- alpha-GeTe (space group R3m), Pd on Ge's site: r²SCAN+rVV10 (remark: the spin is unsure; this charge state isn't settled) Pd site-projected magnetic moment inside the PAW augmentation sphere, defect charge -1 0.33 Bohr magnetons
- α-aluminum oxide (space group R-3c), Pd substituting for Al: r²SCAN (remark: the spin is unsure) Pd site-projected magnetic moment inside the PAW augmentation sphere, defect charge -1 1.33 Bohr magnetons, Pd site-projected magnetic moment inside the PAW augmentation sphere, defect charge -2 0.78 Bohr magnetons